Computed values

formula, space group, case, method, remark, work function φ [eV]
(100) Al₄CoRu₃ surface, I4/mmm, 4.2 Å thick film, DFT (r2SCAN), -, 4.70
(100) AlGa₂Fe₆ surface, C2/m, 7.9 Å thick film, DFT-PBEsol, "doubtful: the cells may differ in a second way, such as a distortion that only some of them made, so their differences needn't come from the stated change", 3.99
VMoRu, P4/nmm, "(110) surface, 8.5 Å film", DFT-PBEsol, -, 4.71
(101) Mo₅W₄Zr surface, P4/mmm, 6.2 Å thick film, DFT-PBEsol, -, 4.00